Formula	Space group	Case	Method	Remark	Structural energy difference relative to the P3m1 form [meV per atom]
Na1 Nb1 O2	R-3m, no. 166	-	MACE-MPA-0 (machine-learned potential)	-	-322.6
β-copper gallium oxide	-	-	MACE-MPA-0 (machine-learned potential)	doubtful: it includes the strain energy of another functional's geometry	-166.6
Li1 S2 Sb1	P4/mmm, no. 123	-	WC	-	-92.60
2H-silicon carbide	P6_3mc, no. 186	starting prototype: wurtzite	DFT-LDA	-	4.92
ZrTiN2	P4/mmm	-	GGA-PBEsol	doubtful: it includes the strain energy of another functional's geometry	34.44
AgTlSe2	R3m	-	vdW-DF-cx	doubtful: it includes the strain energy of another functional's geometry	-12.16
TiNb	R-3m	-	PET-OMat-S (machine-learned potential)	-	8.67
ordered CdSe0.5Te0.5	R3m, no. 160	-	SCAN	doubtful: it includes the strain energy of another functional's geometry	-0.64
orthorhombic lanthanum scandate	-	-	GGA-PBEsol	doubtful: it includes the strain energy of another functional's geometry	-210.7
Ga2AsBi	P-4m2	-	GGA-PBEsol	-	-19.44
wurtzite zinc sulfide	-	-	PBE+D3(BJ)	-	2.87
Cu1 Pt1	Pm-3m, no. 221	-	PET-MAD-S 1.6 (machine-learned potential)	-	-17.60
CuAu-ordered InGaSb2	P-4m2	-	LDA (VWN)	doubtful: it includes the strain energy of another functional's geometry	-6.81
ordered ZnS0.5Se0.5	R3m, no. 160	-	WC	doubtful: it includes the strain energy of another functional's geometry	-1.73
2H-CuAlO2	P63/mmc	-	PBE+D3	doubtful: it includes the strain energy of another functional's geometry	-498.2
yttrium scandate (YScO3)	Pm-3m, no. 221	-	r²SCAN	doubtful: it includes the strain energy of another functional's geometry	391.6
Co1 O2 Zn1	R-3m, no. 166	C2/m symmetry prior to optimization	DFT-LDA	doubtful: it includes the strain energy of another functional's geometry	74.49
Mg1 O3 Zn2	P-3m1, no. 164	-	DFT-LDA	doubtful: it includes the strain energy of another functional's geometry	31.50
ordered Cd0.5Zn0.5Te	I-42d, no. 122	-	BLYP	doubtful: it includes the strain energy of another functional's geometry	-21.91
Co1 Ru1	R-3m, no. 166	-	BLYP	not the ground state; doubtful: it includes the strain energy of another functional's geometry	67.10
wurtzite Si0.5Ge0.5	P6_3mc, no. 186	-	PW91	doubtful: it includes the strain energy of another functional's geometry	17.85
Na1 Sb1 Te2	P4/mmm, no. 123	-	r²SCAN	-	-13.86
Ag1 Mg1	R-3m, no. 166	-	LAK	doubtful: it includes the strain energy of another functional's geometry	-20.34
ZnSnS3	R3c	-	PBE+D3	doubtful: it includes the strain energy of another functional's geometry	9.76
CuAu-type In0.5Ga0.5As	-	-	DFT-LDA	doubtful: it includes the strain energy of another functional's geometry	-19.58
ordered Mg0.75Zn0.25O	Pm-3m, no. 221	-	GGA-PBEsol	doubtful: it includes the strain energy of another functional's geometry	-78.02
wurtzite GeC	P63mc	started as wurtzite	SevenNet-0 (machine-learned potential)	-	6.45
B2 TiCu	-	CsCl-type before relaxation	GGA-PBEsol	doubtful	-137.4
Si2 Sn1	I4/mmm, no. 139	-	GFN1-xTB (tight binding)	-	24.04
ordered Cd0.5Zn0.5Se	R3m, no. 160	-	r2SCAN+D3(BJ)	-	-2.55